First-principles data

Compound	Space group	System	Method	Remark	Result
NiIr₂La₂	C2/m, monoclinic	-	r2SCAN+SOC	-	density of states N(E) averaged over approximately EF ± 0.4 eV 0.613 states/eV per atom
Al₄Co₆Rh₅Ag	Cm, monoclinic	-	PBEsol	-	density of states N(E) averaged over approximately EF ± 0.4 eV 0.805 states/eV per atom; electron spin polarization in an energy window around EF -42.57 %; largest single-site spin moment (m_max) 1.833 μ_B
AlPd₄Mg₃	I4/mmm, tetragonal	neutral v_{Pd}, 32-atom simulation cell	r2SCAN	-	density of states N(E) averaged over approximately EF ± 0.4 eV 0.368 states/eV per atom
GaCr₂Ti₂S₈	Imm2, orthorhombic	P_{S} (next to 2 Cr, 1 Ga and 1 Ti), sublattice concentration 1/16	HSE06	-	density of states N(E) averaged over approximately EF ± 0.4 eV 0.052 states/eV per atom; electron spin polarization in an energy window around EF 56.18 %; total magnetic moment per cell 12.97 μ_B; largest single-site spin moment (m_max) 2.925 μ_B
In₉Ir₂Sr	P6/mmm, hexagonal	-	N12	-	density of states N(E) averaged over approximately EF ± 0.4 eV 0.315 states/eV per atom
Sn₄InAg₁₅	P4/mmm, tetragonal	neutral v_{Sn} (site 1 of 2), 40-atom simulation cell	r2SCAN	doubtful	density of states N(E) averaged over approximately EF ± 0.4 eV 0.311 states/eV per atom
CuNiRuTa	Pmmm, orthorhombic	-	PBEsol	-	density of states N(E) averaged over approximately EF ± 0.4 eV 0.359 states/eV per atom
Ta3VN3	Fmm2	-	r2SCAN	-	density of states N(E) averaged over approximately EF ± 0.4 eV 0.455 states/eV per atom; energy relative to the composition-weighted average of V₄N₃ and Ta₄N₃ in their I4/mmm forms 1.984 meV/atom
FeYSi	P4/nmm, tetragonal	-	LDA	-	density of states N(E) averaged over approximately EF ± 0.4 eV 0.881 states/eV per atom
Ni₃TiSi₄	Pmc2₁, orthorhombic	neutral v_{Si} (site 4 of 4), 32-atom simulation cell	PBEsol	-	density of states N(E) averaged over approximately EF ± 0.4 eV 0.458 states/eV per atom
La8AsP3Te4	R-3m	neutral As-on-Te antisite (site 2 of 2), 32-atom cell	r2SCAN	-	density of states N(E) averaged over approximately EF ± 0.4 eV 0.399 states/eV per atom
BaMnCoP2	I-4m2	-	HSE06	-	density of states N(E) averaged over approximately EF ± 0.4 eV 0.335 states/eV per atom
Al₆Zn₃La₂	P31m, trigonal	Hf_{La}, sublattice concentration 1/6	HSE06	-	density of states N(E) averaged over approximately EF ± 0.4 eV 0.214 states/eV per atom
GaPdHf₄	P4/mcc, tetragonal	-	PBEsol	-	density of states N(E) averaged over approximately EF ± 0.4 eV 1.046 states/eV per atom
AuPd₂	I4/mmm, tetragonal	-	rev-vdW-DF2	-	density of states N(E) averaged over approximately EF ± 0.4 eV 1.268 states/eV per atom
Ti₅NbC₆	P2/m, monoclinic	neutral v_{C} (site 2 of 4), 24-atom simulation cell	PBEsol	-	density of states N(E) averaged over approximately EF ± 0.4 eV 0.267 states/eV per atom
In₂Ba₄O	I4₁/amd, tetragonal	Zn_{In}, sublattice concentration 1/8	HSE06	-	density of states N(E) averaged over approximately EF ± 0.4 eV 0.346 states/eV per atom
GaSc₃O	P6₃/mmc, hexagonal	Al_{Ga}, sublattice concentration 1/6	r2SCAN	-	density of states N(E) averaged over approximately EF ± 0.4 eV 0.772 states/eV per atom
Co₂RuScC	P4/mmm, tetragonal	-	PBEsol	-	density of states N(E) averaged over approximately EF ± 0.4 eV 0.554 states/eV per atom; electron spin polarization in an energy window around EF -24.13 %; isotropic shear modulus μ (Hill approximation) 125.9 GPa; E_VRH 321.2 GPa; elastic stiffness c11 420.2 GPa; elastic stiffness c12 145.0 GPa
Ni₇Co₂FeMn₂	P4mm, tetragonal	-	vdW-DF2	-	density of states N(E) averaged over approximately EF ± 0.4 eV 1.136 states/eV per atom; electron spin polarization in an energy window around EF 11.59 %; largest single-site spin moment (m_max) 2.993 μ_B
β-MoGe₂	I4/mmm, tetragonal	Mn_{Mo}, sublattice concentration 1/9	r2SCAN	-	density of states N(E) averaged over approximately EF ± 0.4 eV 0.256 states/eV per atom; electron spin polarization in an energy window around EF -8.69 %; total magnetic moment per cell 2.815 μ_B; largest single-site spin moment (m_max) 3.208 μ_B
ordered Ge₀.₅Si₂Sn₀.₅C₂	Cm, monoclinic	-	HSE12	-	density of states N(E) averaged over approximately EF ± 0.4 eV 0.074 states/eV per atom
AlWN₂	P3m1, trigonal	-	r2SCAN+SOC	-	density of states N(E) averaged over approximately EF ± 0.4 eV 0.238 states/eV per atom
Ca3YAl8	P3m1	Na substituting for Ca (next to 12 Al and 4 Ca), 1 in 9	PBEsol	-	density of states N(E) averaged over approximately EF ± 0.4 eV 0.512 states/eV per atom
Cu₂ScO₄	C2/c, monoclinic	-	AM05+U	doubtful: the cells may differ in a second way, such as a distortion that only some of them made, so their differences needn't come from the stated change	density of states N(E) averaged over approximately EF ± 0.4 eV 0.254 states/eV per atom; electron spin polarization in an energy window around EF 93.02 %; largest single-site spin moment (m_max) 0.345 μ_B
SnPt₅P	P4/mmm, tetragonal	neutral v_{Pt} (11-fold site), 28-atom simulation cell	HSE03	-	density of states N(E) averaged over approximately EF ± 0.4 eV 0.301 states/eV per atom
CaLaPd5P2	P4/mmm	Ba substituting for Ca, 1 in 4	vdW-DF2	-	density of states N(E) averaged over approximately EF ± 0.4 eV 0.287 states/eV per atom
Al₄Ni₂MoTi	Pmm2, orthorhombic	neutral v_{Al} (next to 4 Al, 2 Mo, 6 Ni and 2 Ti), 32-atom simulation cell	HSE06	-	density of states N(E) averaged over approximately EF ± 0.4 eV 0.434 states/eV per atom
Y₈P₃S₄	C2/m, monoclinic	neutral v_{P} (site 1 of 2), 30-atom simulation cell	PBEsol	-	density of states N(E) averaged over approximately EF ± 0.4 eV 0.410 states/eV per atom
Mo₂W₃NbC₃	P3m1, trigonal	Mn_{Nb}, sublattice concentration 1/4	LDA	-	density of states N(E) averaged over approximately EF ± 0.4 eV 0.478 states/eV per atom
NbHf₄C₂N₃	I4mm, tetragonal	neutral v_{Nb}, 50-atom simulation cell	r2SCAN+SOC	-	density of states N(E) averaged over approximately EF ± 0.4 eV 0.236 states/eV per atom
PbSc	Pnma, orthorhombic	-	optB86b-vdW	-	density of states N(E) averaged over approximately EF ± 0.4 eV 0.711 states/eV per atom